First-principles data

r2SCAN predicts that trigonal Rh2Cu (P-3m1) has a bulk modulus of 235 GPa.

r²SCAN+U predicts that monoclinic Gd2MnCrO6 (P21/c) has a volume of 11.4 Å³ per atom.

r2SCAN predicts that hexagonal LaPtGa (P63/mmc) has a resistivity times mean free path along worst axis of 14.8 ×10⁻¹⁶ Ω m².

r2SCAN gives Pt2RhSn (P4/mmm) a colour CIELAB (L*) of 83, a colour CIELAB (a*) of 1, a colour CIELAB (b*) of 3 and a colour CIELAB (C*) of 3.

r²SCAN+U gives monoclinic Bi5Cu2O12 (C2/m) a site moments (Cu) of 0.97 μB.

r2SCAN gives orthorhombic Rh8SnGe2 (Immm) an absorption of a small sphere in water (400 to 700 nm) of 13 μm²/μm³ and an absorption of a small sphere in water (700 to 1350 nm) of 3.3 μm²/μm³.

r2SCAN predicts that orthorhombic Sc3PdGaAl2Ge2 (Amm2) has a mean interband ε2 from 800 to 2500 nm of 23.

r2SCAN predicts that orthorhombic TaCoRuIr (Pmmm) has a resistivity times mean free path along worst axis of 20.0 ×10⁻¹⁶ Ω m².

r2SCAN gives tetragonal Nb4MoIr5 (P4/mmm) an electrons per atom (filled shells, Nb 4d) of 4.2, a band centre from the Fermi level (filled shells, Nb 4d) of -2.68 eV, an electrons per atom (filled shells, Mo 4d) of 5.1, a band centre from the Fermi level (filled shells, Mo 4d) of -2.98 eV, an electrons per atom (filled shells, Ir 5d) of 7.9 and a band centre from the Fermi level (filled shells, Ir 5d) of -3.26 eV.

r2SCAN gives tetragonal MgTa3Ru4 (I4/mmm) an interband ε2 (0.5 eV) of 55, an interband ε2 (0.75 eV) of 30, an interband ε2 (1 eV) of 24, an interband ε2 (1.25 eV) of 21, an interband ε2 (1.5 eV) of 23 and an interband ε2 (2 eV) of 26.

r2SCAN predicts that tetragonal Cu4AgAu5 (P4/mmm) has a resistivity times mean free path along worst axis of 10.9 ×10⁻¹⁶ Ω m².

r2SCAN gives orthorhombic Er2Pt (Pnma) a reflectance (450 nm) of 46 %, a reflectance (550 nm) of 52 %, a reflectance (633 nm) of 50 % and a reflectance (650 nm) of 50 %.

r2SCAN gives cubic ScFe5 (F-43m) a mean Bader charge (Sc) of 1.52 e and a mean Bader charge (Fe) of -0.30 e.

r²SCAN shifted to the HSE06 gap gives Cu2SiTe2Se (Cmc21) a refractive index at 589 nm (along a) of 3.56, a refractive index at 589 nm (along b) of 3.45 and a refractive index at 589 nm (along c) of 3.13.

r2SCAN predicts that hexagonal CaPtCu4 (P-6m2) (remark: metallic, and in good metals electrons carry most of the heat) has an electronic thermal conductivity by Wiedemann Franz at 300 K of 85 W/(m K), a bulk over shear modulus of 2.45, a longitudinal sound speed of 4.59 km/s, a transverse sound speed of 2.36 km/s, a mean sound speed of 2.64 km/s, a Debye temperature of 317 K and a minimum lattice thermal conductivity of 0.84 W/(m K).

r²SCAN+rVV10 gives monoclinic USn2F8 (C2/m) an energy above hull of 23 meV/atom, a cohesive energy of 4.96 eV/atom, a density of 6.61 g/cm³ and a formation energy with spin-orbit coupling of -3.131 eV/atom.